According to rev-vdW-DF2, WPt₂ (Immm, orthorhombic) (under 12 GPa pressure) has a lowest optical-branch frequency at the BZ center (negative for an imaginary mode) of 117.8 1/cm.